ZnF₂ (110) surface, ligand transfer F* + NbCl5 → Cl* + NbFCl4, which hands Cl to a top Zn atom (originally bonded to 5 F), 1.65 nm² supercell
functional: r2SCAN+rVV10
remark: the product has a lower form
Cl-Zn distance of the newly formed bond in the product: 2.33 angstrom